Simulation summary

HfNiCl6 (P-31c, #163); Boltzmann equation in r²SCAN+rVV10 (remark: without scattering by spins); ratio of the largest to the smallest principal lattice thermal conductivity at 300 K in r2SCAN with van der Waals interactions: 3.91; worst-direction phonon thermal conductivity kph at 300 K (Boltzmann transport, r2SCAN): 0.77 W/(m·K); BTE-calculated mean phonon thermal conductivity κph at 300 K using the r²SCAN functional: 2.27 W/(m·K)
BiRb3O4 (R3c, #161), wavelength: 295, thickness: 2000, diameter: 50, bias: 3, gap: HSE06, bands: semilocal; a photodiode's simulation (drift-diffusion, with HSE06's gap and AMSET on r²SCAN's bands); bandwidth (BW) as a photodiode: 0.46 GHz; QE at 295 nm: 100 %; efficiency-bandwidth product: 0.46 GHz; photodiode saturation current density: 21.0 A/cm²
CdBeSi2As4 (I-4, #82); phonons at Γ and the response to a field (r²SCAN); static dielectric constant used in AMSET: 12.3; ħω_po: 39 meV
RhSc2B6 (Pbam, #55); r²SCAN; bulk modulus B: 222 GPa
PtBa3Sb2 (Pnma, #62); r²SCAN; net magnetic moment μ: 0.00 μB/atom
Bi2Ba4O (I4mm, #107); AMSET (on HSE06's bands); electron drift mobility in the photodiode: 106.9 cm² V⁻¹ s⁻¹; μp in the photodiode: 137.5 cm² V⁻¹ s⁻¹
Mn2PrSi2 (I4/mmm, #139), j: 0.6, double counting: fixed, bands: r2scan, kelvin: 600; r²SCAN+DMFT at 600 K with J = 0.6 eV and a fixed double counting; resistivity change with the assumed scattering rate scaled by 0.1: 5 %; thermoelectric power factor S²σ of the paramagnetic phase at 600 K from DMFT: 0.1 μW/(cm K²); paramagnetic DMFT electronic thermal conductivity at 600 K: 6.8 W/(m·K)
Mn2AlC (P63/mmc); r²SCAN; net magnetic moment μ: 0.00 μB/atom